Computed values

Q: What does CCSD(T)//PBE0-D3(BJ) give for the gas-phase reaction BEtCl2 → BEtCl + Cl (remark: not checked against measurements)?
A: The ΔH_diss(298 K) of the bond is 502.9 kJ/mol.

Q: What does CCSD(T)//PBE0-D3(BJ) give for the gas-phase reaction Ti(C5Me5)H3 → Ti(C5Me5)H2 + H (remark: not checked against measurements; a structure keeps a stray imaginary mode)?
A: The ΔH_diss(298 K) of the bond is 254.4 kJ/mol.